First-principles data

Fm-3m TiN(100) on P63/mmc YCuO2(11-22) was studied in r2SCAN+rVV10, where its shortest distance across the interface equals 2.01 Å and its dipole-induced potential shift at the interface equals 0.842 eV.
Within r2SCAN+rVV10, F-43m NiMnSb(100) on Cmcm CrB(010) is found to have a shortest distance across the interface of 2.08 Å and a contact potential difference Φ(film) − Φ(substrate) of -0.407 eV.
the hexagonal Nd(0001)/trigonal CaZn2As2(0001) interface was studied in r2SCAN+rVV10, where its shortest distance across the interface equals 2.84 Å and its dipole-induced potential shift at the interface equals -0.686 eV.
the cubic ZrIr3(110)/orthorhombic Sr3GeO(100) interface was studied in r2SCAN+rVV10, where its shortest distance across the interface equals 2.42 Å and its dipole-induced potential shift at the interface equals 2.91 eV.
the hexagonal VB2(10-11)/wurtz-stannite Cu2HgSiS4(010) interface, coincidence cell 2 was studied in r2SCAN+rVV10, where its shortest distance across the interface equals 2.00 Å and its dipole-induced potential shift at the interface equals -0.272 eV.
the δ-Ni2Si(100)/tetragonal PtS(101) interface was studied in r2SCAN+rVV10, where its shortest distance across the interface equals 2.19 Å and its dipole-induced potential shift at the interface equals -0.429 eV.
Fm-3m Cu(100) on P42/mnm Bi2MgO6(100) was studied in r2SCAN+rVV10, where its shortest distance across the interface equals 1.92 Å and its dipole-induced potential shift at the interface equals -1.23 eV.
Within r2SCAN+rVV10, the B2 TiTc(111)/tetragonal Ba4As2O(001) interface is found to have a shortest distance across the interface of 2.50 Å and a dipole-induced potential shift at the interface of 1.99 eV.